First-principles data

DFT (r2SCAN) run on Co2GeAs3 (P2_1) (remark: the magnetic order is undecided) finished: largest local moment = 0.62 μ_B, saturation magnetisation μ_0M_s = 0.00 T, magnitude of the spin polarization at the Fermi level = 0.00 %, E(lowest non-FM order) − E(FM) = -1 meV per magnetic atom
DFT (r2SCAN) run on V3Ni4 (I4/mmm) (remark: the magnetic order is undecided) finished: largest local moment = 0.17 μ_B, saturation magnetisation μ_0M_s = 0.08 T, magnitude of the spin polarization at the Fermi level = 1 %, E(lowest non-FM order) − E(FM) = 1 meV per magnetic atom
DFT (r2SCAN) run on CsCo24Ge26 (C2) (remark: the magnetic order is undecided) finished: largest local moment = 0.94 μ_B, saturation magnetisation μ_0M_s = 0.10 T, magnitude of the spin polarization at the Fermi level = 16 %
DFT (r2SCAN) run on CsBa7Ir12O36(O2) (P1) (remark: the magnetic order is undecided) finished: largest local moment = 0.47 μ_B, saturation magnetisation μ_0M_s = 0.00 T, magnitude of the spin polarization at the Fermi level = 0.00 %
DFT (r2SCAN) run on Ru2Ta3O10 (P42/mnm) (remark: the magnetic order is undecided) finished: largest local moment = 0.31 μ_B, saturation magnetisation μ_0M_s = 0.07 T, magnitude of the spin polarization at the Fermi level = 100 %, E(lowest non-FM order) − E(FM) = 2 meV per magnetic atom
r2SCAN+U run on MnSi2(P2O7)3 (P2_1/c) (remark: the magnetic order is undecided) finished: largest local moment = 2.55 μ_B, saturation magnetisation μ_0M_s = 0.11 T, E(lowest non-FM order) − E(FM) = 0.0 meV per magnetic atom
DFT (r2SCAN) run on Sr3CoN3 (P6_3/m) (remark: the magnetic order is undecided) finished: largest local moment = 2.19 μ_B, saturation magnetisation μ_0M_s = 0.00 T
DFT (r2SCAN) run on LuMn26Co27 (Pm-3m) finished: largest local moment = 3.13 μ_B, saturation magnetisation μ_0M_s = 1.97 T, magnitude of the spin polarization at the Fermi level = 79 %, E(lowest non-FM order) − E(FM) = 15 meV per magnetic atom
r2SCAN+rVV10 run on YGaTe (P4/nmm) finished: largest local moment = 0.17 μ_B, saturation magnetisation μ_0M_s = 0.00 T, magnitude of the spin polarization at the Fermi level = 0.00 %, E(lowest non-FM order) − E(FM) = -27 meV per magnetic atom
DFT (r2SCAN) run on V3Pd25In4 (Fm-3m) (remark: the magnetic order is undecided) finished: largest local moment = 1.56 μ_B, saturation magnetisation μ_0M_s = 0.14 T, magnitude of the spin polarization at the Fermi level = 14 %, E(lowest non-FM order) − E(FM) = 0.0 meV per magnetic atom
DFT (r2SCAN) run on Sc6Ni16Ge7 (Fm-3m) (remark: the magnetic order is undecided) finished: largest local moment = 0.04 μ_B, saturation magnetisation μ_0M_s = 0.03 T, magnitude of the spin polarization at the Fermi level = 1 %, E(lowest non-FM order) − E(FM) = 3 meV per magnetic atom
r2SCAN+U run on MgZnMnO4 (P4_122) finished: largest local moment = 2.61 μ_B, saturation magnetisation μ_0M_s = 0.00 T, E(lowest non-FM order) − E(FM) = -2 meV per magnetic atom